YCoTe in F-43m by r2SCAN -> bulk modulus B0 105 GPa
MgScB in P-3m1 by r2SCAN -> bulk modulus B0 78 GPa
Al3AuNi2Zr3 in P-62m by r2SCAN -> bulk modulus B0 144 GPa
In2Mn3TeO12 in C2 by r2SCAN -> bulk modulus B0 185 GPa